According to HSE06, Y<sub>La</sub> in hexagonal lanthanum sesquioxide [P-3m1] (charge +1, spin 1/2, about C1 symmetry, nucleus: La with 7 O at 2.32 to 2.80 Å, 2.8 Å from the atom with the most spin) (remark: the isotropic part lacks core polarization) has a ¹³⁹La Fermi contact hyperfine coupling of -18.0 MHz and an anisotropic HF constant b of ¹³⁹La (defined by A∥ = a + 2b) of 0.86 MHz.